DFT results

Task: estimate the r2SCAN shifted to the HSE06 gap result for rhombohedral SrBi2O3(TeO3) (R3).
Answer: lowest photon energy with direct absorption coefficient α_dir ≥ 1 μm⁻¹ 4.06 eV, calculated onset–gap separation (E_onset − E_gap) 0.34 eV, lowest photon energy with direct absorption coefficient α_dir ≥ 10 μm⁻¹ 4.07 eV, 589 nm absorption coefficient due to k-conserving transitions 0.00 per μm and ideal solar cell efficiency η (thickness L = 0.5 μm, direct absorption) 0.0 %